Simulation summary

formula; space group; method; result
Ag1 Br12 Pb5; C2/m; r²SCAN+rVV10; barycentre of the filled part of the Br 4p band referenced to the valence band edge Ev -1.74 eV
Be1 La1 Rb1 Se3; Cmcm; r²SCAN+rVV10; barycentre of the filled part of the Se 4p band referenced to the valence band edge Ev -1.44 eV
Ba3 Cl8 Sn1; I4/mmm; r²SCAN+rVV10; barycentre of the filled part of the Cl 3p band referenced to the valence band edge Ev -1.72 eV
AgInSeS; Cc; r²SCAN+rVV10; "barycentre of the filled part of the Se 4p band referenced to the valence band edge Ev -2.71 eV; per-atom electron population of the occupied S(3p) states 4.8; barycentre of the filled part of the S 3p band referenced to the valence band edge Ev -3.16 eV"
Tl2Hg3Se4; C2/c; r²SCAN+rVV10; barycentre of the filled part of the Se 4p band referenced to the valence band edge Ev -2.00 eV
Cl3 H1 Tl2; P-1; r²SCAN+rVV10; barycentre of the filled part of the Cl 3p band referenced to the valence band edge Ev -2.04 eV
Br1 Ga1 I1; P1; r²SCAN+rVV10; barycentre of the filled part of the Br 4p band referenced to the valence band edge Ev -2.30 eV
As4 Ge2 Sr3; P2_1/c; r²SCAN+rVV10; barycentre of the filled part of the As 4p band referenced to the valence band edge Ev -1.81 eV